[PBEsol] Co5NiAg2 (No. 8), V_{Co} (q = 0) center (site 1 of 5), 24-atom cell: mean outward shift of the defect site's first shell of neighbours = -0.014 Å, largest shift of a host atom = 0.107 Å
[r2SCAN] Be12Nb (No. 139), V_{Be} (q = 0) center (10-fold site), 52-atom cell: mean outward shift of the defect site's first shell of neighbours = -0.018 Å, largest shift of a host atom = 0.077 Å
[r2SCAN] MnPd6In (No. 123), V_{In} (q = 0) center, 32-atom cell: mean outward shift of the defect site's first shell of neighbours = -0.034 Å, largest shift of a host atom = 0.053 Å
[PBEsol] Ru3Co4Ge2Si2 (No. 156), Si_{Ru} (q = 0) center (7-fold site), 33-atom cell: mean outward shift of the defect site's first shell of neighbours = -0.050 Å, largest shift of a host atom = 0.267 Å
[r2SCAN] TiWRu3Co3 (No. 99), Ti_{Co} (q = 0) center (next to 6 Co, 2 Ru, 2 Ti and 2 W), 32-atom cell: mean outward shift of the defect site's first shell of neighbours = 0.063 Å, largest shift of a host atom = 0.175 Å
[r2SCAN] In8PAs3Sb4 (No. 6), As_{Sb} (q = 0) center (site 4 of 4), 32-atom cell: mean outward shift of the defect site's first shell of neighbours = -0.139 Å, largest shift of a host atom = 0.165 Å
[r2SCAN] BaCaIr2N2 (No. 115), V_{Ba} (q = 0) center, 24-atom cell: mean outward shift of the defect site's first shell of neighbours = 0.029 Å, largest shift of a host atom = 0.243 Å
[r2SCAN] Zn3S2Te (No. 160), V_{Te} (q = 0) center, 24-atom cell: mean outward shift of the defect site's first shell of neighbours = -0.266 Å, largest shift of a host atom = 0.600 Å
[r2SCAN] RhZnSb (No. 216), V_{Sb} (q = 0) center, 24-atom cell: mean outward shift of the defect site's first shell of neighbours = 0.041 Å, largest shift of a host atom = 0.089 Å
[r2SCAN] Ta2WMo (No. 216), V_{W} (q = 0) center, 32-atom cell: mean outward shift of the defect site's first shell of neighbours = -0.054 Å, largest shift of a host atom = 0.111 Å
[r2SCAN] La2Rh4AuAs3 (No. 115), V_{Rh} (q = 0) center (site 3 of 3), 30-atom cell: mean outward shift of the defect site's first shell of neighbours = -0.212 Å, largest shift of a host atom = 0.707 Å
[PBEsol] MoMnF5 (No. 15), V_{Mn} (q = 0) center, 28-atom cell: mean outward shift of the defect site's first shell of neighbours = 0.181 Å, largest shift of a host atom = 0.389 Å
[r2SCAN] Rh3IrGe4 (No. 6), Rh_{Ge} (q = 0) center (site 4 of 4), 32-atom cell: mean outward shift of the defect site's first shell of neighbours = 0.036 Å, largest shift of a host atom = 0.130 Å
[r2SCAN] SiSn (No. 25), V_{Si} (q = 0) center (site 3 of 6), 24-atom cell (remark: doubtful: a label or description may not fit the structure that was computed): mean outward shift of the defect site's first shell of neighbours = -0.491 Å
[r2SCAN] GaB4P4Sb (I-4), neutral Ga-on-Sb antisite, 40-atom cell: mean outward shift of the defect site's first shell of neighbours = -0.049 Å, largest shift of a host atom = 0.052 Å
[r2SCAN] Zn8SSe7 (Cm), neutral Se vacancy (site 5 of 5), 32-atom cell: mean outward shift of the defect site's first shell of neighbours = -0.233 Å, largest shift of a host atom = 0.749 Å
[r2SCAN] Ta7Mo (No. 10), Mo_{Ta} (q = 0) center (site 2 of 4), 32-atom cell: mean outward shift of the defect site's first shell of neighbours = -0.042 Å, largest shift of a host atom = 0.057 Å
[r2SCAN] GaAl4NAs4 (No. 8), V_{N} (q = 0) center, 50-atom cell: mean outward shift of the defect site's first shell of neighbours = 0.124 Å, largest shift of a host atom = 0.496 Å
[r2SCAN] Ga2Al2P3As (No. 6), Ga_{Al} (q = 0) center (next to 2 As and 2 P), 32-atom cell: mean outward shift of the defect site's first shell of neighbours = -0.001 Å, largest shift of a host atom = 0.004 Å
[r2SCAN] SrLa2P (No. 8), V_{Sr} (q = 0) center, 36-atom cell: mean outward shift of the defect site's first shell of neighbours = -0.018 Å, largest shift of a host atom = 0.047 Å
[r2SCAN] Mg2PtPd3 (Cmmm), neutral Pd vacancy (next to 4 Mg, 4 Pd and 4 Pt), 36-atom cell: mean outward shift of the defect site's first shell of neighbours = -0.053 Å, largest shift of a host atom = 0.182 Å
[r2SCAN] Mg3Sc2Au2Zn (No. 115), Au_{Sc} (q = 0) center, 32-atom cell: mean outward shift of the defect site's first shell of neighbours = -0.010 Å, largest shift of a host atom = 0.630 Å
[PBEsol] TaFeCo4 (No. 216), Fe_{Co} (q = 0) center, 24-atom cell: mean outward shift of the defect site's first shell of neighbours = -0.005 Å, largest shift of a host atom = 0.020 Å
[PBEsol] KGdS2 (No. 166), V_{Gd} (q = 0) center, 28-atom cell: mean outward shift of the defect site's first shell of neighbours = 0.178 Å, largest shift of a host atom = 0.195 Å
[r2SCAN] NbPt12Al3 (No. 123), Pt_{Al} (q = 0) center (site 2 of 2), 32-atom cell: mean outward shift of the defect site's first shell of neighbours = 0.025 Å, largest shift of a host atom = 0.045 Å
[r2SCAN] MgCoZn11 (P-1), neutral Zn vacancy (next to 2 Co and 8 Zn), 26-atom cell: mean outward shift of the defect site's first shell of neighbours = -0.108 Å, largest shift of a host atom = 0.183 Å
[r2SCAN] Al4PAsSb2 (R3m), neutral Sb vacancy (site 1 of 2), 32-atom cell: mean outward shift of the defect site's first shell of neighbours = -0.228 Å, largest shift of a host atom = 0.424 Å
[r2SCAN] Ba2MgZn3Ga4 (No. 115), V_{Zn} (q = 0) center (5-fold site), 30-atom cell: mean outward shift of the defect site's first shell of neighbours = 0.073 Å, largest shift of a host atom = 0.560 Å
[r2SCAN] Sr2PdNi3Sn4 (No. 115), V_{Sr} (q = 0) center, 30-atom cell: mean outward shift of the defect site's first shell of neighbours = -0.033 Å, largest shift of a host atom = 0.174 Å
[r2SCAN] Mg5Pd (No. 123), Mg_{Pd} (q = 0) center, 24-atom cell: mean outward shift of the defect site's first shell of neighbours = 0.133 Å, largest shift of a host atom = 0.133 Å
[r2SCAN] HfTi2N4 (Cmcm), neutral Ti vacancy, 42-atom cell: mean outward shift of the defect site's first shell of neighbours = 0.205 Å, largest shift of a host atom = 0.606 Å
[PBEsol] Fe5Co2Ni (No. 139), V_{Ni} (q = 0) center, 32-atom cell: mean outward shift of the defect site's first shell of neighbours = -0.096 Å, largest shift of a host atom = 0.096 Å